| Formula | System | Theory | Remark | Result |
|---|---|---|---|---|
| a-HfO2 (6.7 OH/nm²) | C atom (in C9H21O3Ti; bonded to H, O and 2 C; one of 3 alike) of the adsorbed product of the step O-H* + Ti(OiPr)4 → O-Ti(OiPr)3* + iPrOH, coverage = 0.84/nm2 | r2SCAN+rVV10 | one small patch, and a learned potential made the glass; the product may have lower forms | carbon–hydrogen bond length 1.10 Å; carbon–oxygen bond length 1.41 Å; internuclear distance of the carbon-carbon bond 1.52 Å; Δz above the uppermost heavy atom of the adsorbate-free surface 0.9 Å |
| uncovered (110) face of tantalum | C atom (in C14H17Ru; bonded to H, 2 C and Ru, and to Ta of the surface) of reacted Ru(EtCp)2 (split into C14H17Ru (on Ta) and H (on Ta)), coverage = 0.81/nm2 | r2SCAN+rVV10 | other products may be lower | carbon–hydrogen bond length 1.14 Å; lower end of the C–C bond-length range 1.45 Å; length of the longest carbon–carbon bond 1.46 Å; carbon–ruthenium bond length 2.23 Å; adsorbate–surface C–Ta bond length 2.44 Å; Δz above the uppermost heavy atom of the adsorbate-free surface 2.6 Å |
| amorphous SiO2 with 2.1 OSiMe3 and 2.1 OH per nm² | C atom (in C4H8O; bonded to 2 H and 2 C; one of 2 alike) of reacted butanal (turned into C5H11O (with CH3 from the slab, on Si)), coverage 0.69 per nm² | r2SCAN+rVV10 | one small patch, and a learned potential made the glass; the surface is metastable, as it has a lower form; other products may be lower | carbon–hydrogen bond length 1.10 Å; internuclear distance of the carbon-carbon bond 1.52 Å; Δz above the uppermost heavy atom of the adsorbate-free surface 0.0 Å |
| uncovered (110) face of tungsten | C atom (bonded to H, 2 C and Ru; one of 4 alike) of intact adsorbed (2,4-dimethylpentadienyl)(ethylcyclopentadienyl)ruthenium, coverage = 0.88/nm2 | r2SCAN+rVV10 | partly dissociated, with a bond stretched by over 18% | carbon–hydrogen bond length 1.08 Å; lower end of the C–C bond-length range 1.40 Å; length of the longest carbon–carbon bond 1.43 Å; carbon–ruthenium bond length 2.59 Å; Δz above the uppermost heavy atom of the adsorbate-free surface 4.3 Å |
| uncovered (111) face of rhodium | C atom (in CH3S; bonded to 3 H and S) of reacted MeSH (split into CH3S (on Rh) and H (on Rh)), coverage = 1.01/nm2 | r2SCAN+rVV10 | other products may be lower | carbon–hydrogen bond length 1.09 Å; carbon–sulfur bond length 1.81 Å; Δz above the uppermost heavy atom of the adsorbate-free surface 3.4 Å |
| clean Si0.5Ge0.5(100)-p(2×2) with buckled dimers | C atom (bonded to 2 H, O and C) of intact adsorbed EtOH, coverage = 0.82/nm2 | r2SCAN+rVV10 | one random arrangement of the alloy | carbon–hydrogen bond length 1.09 Å; carbon–oxygen bond length 1.48 Å; internuclear distance of the carbon-carbon bond 1.50 Å; Δz above the uppermost heavy atom of the adsorbate-free surface 1.2 Å |
| uncovered (111) face of platinum | C atom (in C2H6Ga; bonded to 3 H and Ga; one of 2 alike) of the adsorbed product of the step GaMe3 → GaMe2* + Me*, coverage = 0.94/nm2 | r2SCAN+rVV10 | the program warned about the relaxation's electronic state; the product may have lower forms | carbon–hydrogen bond length 1.09 Å; carbon–gallium bond length 1.98 Å; Δz above the uppermost heavy atom of the adsorbate-free surface 3.2 Å |
| p(2×2) asymmetric-dimer reconstruction of clean Ge(100) | C atom (in C2H6In; bonded to 3 H and In; one of 2 alike) of the adsorbed product of the step InMe3 → InMe2* + Me*, coverage = 0.78/nm2 | r2SCAN+rVV10 | the product may have lower forms | carbon–hydrogen bond length 1.09 Å; carbon–indium bond length 2.17 Å; Δz above the uppermost heavy atom of the adsorbate-free surface 1.9 Å |